DFT results

Q: What does HSE06 give for a (10-10) slab of La3AuGa3Ge2 in P-62m (6.3-Å-thick slab) (remark: doubtful: it includes the strain energy of another functional's geometry)?
A: The specific surface energy is 0.8 J/m².

Q: What does PET-OMat-S (machine-learned potential) give for a (10-10) slab of Sc6FeSe2 in P-62m (12.7-Å-thick slab)?
A: The specific surface energy is 0.5 J/m².